When Au4Zn2Al (I4/mmm) (+2.4% biaxial strain in (001), no Poisson relaxation) is calculated with PBEsol (remark: doubtful), the strain energy E_s is 14.80 meV per atom. We ran r2SCAN on Ag2HgSiS3Te (Cm) (+2% biaxial strain in the (010) plane) and found that its strain energy E_s is 5.077 meV per atom and its direction-averaged in-plane stress σ_ip (positive for tension) is 1.699 GPa. We ran r2SCAN on FeTi2Ga2 (P4/mbm) (+1.5% equibiaxial strain in (001)) (remark: doubtful) and found that its strain energy E_s is 3.431 meV per atom and its direction-averaged in-plane stress σ_ip (positive for tension) is 2.471 GPa. When W2MoS2Se2Te2 (P3m1) (+3% biaxial strain in (0001), no Poisson relaxation) is calculated with SevenNet-0+D3(BJ) (machine-learned potential), the strain energy E_s is 25.22 meV per atom and the direction-averaged in-plane stress σ_ip (positive for tension) is 6.071 GPa. When fluorite-type PtSn2 ([110]–[001] shear strain: +6.75%) is calculated with PET-MAD-S 1.6 (machine-learned potential), the strain energy E_s is 5.594 meV per atom and the shear stress σ_s is 1.227 GPa. We ran PET-OMat-S (machine-learned potential) on Tl2SeCl4Br2 (I4/mmm) (+3% biaxial strain in the (001) plane) and found that its strain energy E_s is 2.806 meV per atom and its direction-averaged in-plane stress σ_ip (positive for tension) is 0.458 GPa. When TlC4O2F2 (P-1) (+1.5% uniaxial strain along [010]) is calculated with PBEsol, the strain energy E_s is 0.037 meV per atom and the uniaxial stress σ (positive in tension) is 0.194 GPa. When ordered Sr0.5Ca0.5Y2O4 (Amm2) (-2.4% equibiaxial strain in (001)) is calculated with r2SCAN, the strain energy E_s is 13.78 meV per atom and the direction-averaged in-plane stress σ_ip (positive for tension) is -6.263 GPa. We ran r2SCAN on Ca4GeTe2S3 (C2) (-0.8% uniaxial strain along [100]) and found that its strain energy E_s is 0.489 meV per atom and its uniaxial stress σ (positive in tension) is -0.644 GPa. We ran N12 on Sr2Zn2As3 (C2/m) (-3.6% biaxial strain in the (001) plane) and found that its strain energy E_s is 21.86 meV per atom and its direction-averaged in-plane stress σ_ip (positive for tension) is -4.153 GPa. We ran r2SCAN on ordered In0.8Al0.2P0.2As0.8 (Cm) (-1% equibiaxial strain in (001)) and found that its strain energy E_s is 1.830 meV per atom and its direction-averaged in-plane stress σ_ip (positive for tension) is -1.090 GPa. When ScNiCr2O6 (R3) ([11-20] axis strained by -3.6%, remaining dimensions unchanged) is calculated with MACE-MPA-0 (machine-learned potential), the strain energy E_s is 14.11 meV per atom and the uniaxial stress σ (positive in tension) is -12.46 GPa. We ran SevenNet-0 (machine-learned potential) on Ca4Co3Ir3Pb2 (R-3m) (+2% equibiaxial strain in (0001)) and found that its strain energy E_s is 7.359 meV per atom and its direction-averaged in-plane stress σ_ip (positive for tension) is 2.918 GPa. We ran MACE-MPA-0 (machine-learned potential) on α-PbO2-type MgH2 ([010] axis strained by +1.6%, remaining dimensions unchanged) and found that its strain energy E_s is 0.656 meV per atom and its uniaxial stress σ (positive in tension) is 1.288 GPa. When Li4SiGeS6 (Cm) (+3% biaxial strain in the (001) plane) is calculated with vdW-DF-cx, the strain energy E_s is 7.375 meV per atom and the direction-averaged in-plane stress σ_ip (positive for tension) is 1.907 GPa. We ran Stillinger-Weber (force field) on zinc-blende HgSe (F-43m) (+4.5% shear strain between [001] and [110]) and found that its strain energy E_s is 4.095 meV per atom and its shear stress σ_s is 0.978 GPa.